Computed values

With HSE06, we obtain for V$_2$Co$_3$ (Immm, orthorhombic) (pressurized to 12 GPa) (remark: doubtful: it relaxed to a cell whose proportions differ from the given one's by over 8%) a calculated band gap of 0.0 eV.

Calculations on V$_2$Cu$_2$C (R$\bar{3}$m, rhombohedral) with PET-OMat-S (machine-learned potential) yield a volume of 12 Å³/atom.

Calculations on Ga$_5$PBi$_2$Sb$_2$ (R3m, rhombohedral) with PBEsol yield a density of states within about 0.2 eV of the Fermi level of 0.092 states/eV per atom.

With HSE06, we obtain for BaSr2Mg2O5 (C2/m) an energy of formation of -2.5 eV/atom.

With LDA, we obtain for Be2CdZnSe4 (R3m) a mean electron mass of 0.14 m_e.

With PET-OMat-S (machine-learned potential), we obtain for B$_4$PAs$_2$Sb (Pmm2, orthorhombic) (under biaxial strain of -0.5% in the (100) plane) a volume of 14 Å³/atom.

With HSE06, we obtain for Sc$_3$As$_2$Se (Immm, orthorhombic) an energy of formation of -1.7 eV/atom.

With PBEsol, we obtain for MgCd$_2$S$_2$Te (P3m1, trigonal) (under biaxial strain of +3% in the (0001) plane) an energy relative to the unstrained cell of 12.17 meV/atom and a mean in-plane stress, positive in tension of 2.452 GPa.